4H hexagonal silver, Mo substitutional (site 1 of 2), 1 in every 36 substituted by PBEsol → average DOS within approximately ±0.4 eV of the Fermi level 0.326 states/eV per atom, spin polarization near E_F -4.28 %
SnSe3 in P21/m, (100) surface, 16.8 Å film by HSE06 (remark: doubtful: the gap is so narrow that the bands may be crossed or inverted) → theoretical direct gap E_g,dir 0.302 eV
Rh2 W1 in Fmmm by HISS+SOC → average DOS within approximately ±0.4 eV of the Fermi level 0.496 states/eV per atom
Au2 Zn3 in P-3m1, (11-20) surface, 8.6 Å thick layer by GAM (remark: doubtful: it includes the strain energy of another functional's geometry) → surface energy 0.55 J/m^2
C1 Ga1 Mn1 V1 in P-3m1, neutral Mn vacancy, 32-atom supercell by r2SCAN → mean radial displacement of the defect's first coordination shell (positive outward) 0.044 Å, largest displacement of a host atom 0.105 Å
Zr3As2, (001) film, about 10 Å thick, with Hf for the outermost Zr by PBEsol → average nearest-neighbor distance 2.688 Å, thickness t measured between outermost atomic centres 8.845 Å, nearest-neighbour separation between a substitutional atom and the host film 2.684 Å
TiGa2 in I41/amd, (001) surface, 12.1 Å film by OFR2 (remark: doubtful: it includes the strain energy of another functional's geometry) → surface energy 1.41 J/m^2
Al2 Cu3 Te6 in R3 by HSE06 → theoretical band gap 0.00 eV
ZrTi3C2S2 in P3m1, neutral S vacancy (next to 6 Ti), 32-atom cell by r2SCAN → mean radial displacement of the defect's first coordination shell (positive outward) 0.034 Å, largest displacement of a host atom 0.046 Å
ilmenite nickel titanate in R-3 by HSE06 (remark: not the ground state) → theoretical largest energy gap near the Fermi level 3.809 eV, theoretical occupied-unoccupied gap 3.809 eV, largest single-site spin moment (m_max) 1.721 μ_B [measured: ordered moment = 2.2 μB (trigonal, for Ni, 4.2 K)]
In8 Sn3 in C2/m, (1 1 0) surface, 13.0 Å thick layer by HSE06 (remark: doubtful: it includes the strain energy of another functional's geometry) → surface energy 0.41 J/m^2
Fe2 Nb8 Pd1 Sb4 in C2, Hf atom occupying a Nb lattice site, 1 in every 16 substituted by HSE06 → average DOS within approximately ±0.4 eV of the Fermi level 0.422 states/eV per atom
Ag1 Se1 Y2 in Cmcm, (1 1 0) surface, 3.9 Å thick layer by r2SCAN → E_vac − E_F 2.90 eV
Ge4 Si7 Sn1 in P3m1 by TPSS → theoretical occupied-unoccupied gap 0.000 eV
LaIr2Al2, (100) film, about 8 Å thick (on the ordered crystal's own axes) by HISS → average DOS within approximately ±0.2 eV of the Fermi level 0.451 states/eV per atom
Ge4 Li4 Lu1 Pt4 Y3 in P-43m by PET-OMAD-S (machine-learned potential) → Hill-averaged shear modulus G_H 28.39 GPa, E_Hill 78.24 GPa, highest Γ-point phonon frequency of the simulation cell 345.6 1/cm, mixing enthalpy with respect to F-43m LiLuPtGe and F-43m LiYPtGe -0.031 meV per atom, ν_H 0.378, longitudinal sound velocity v_l (polycrystalline) 3.892 km s⁻¹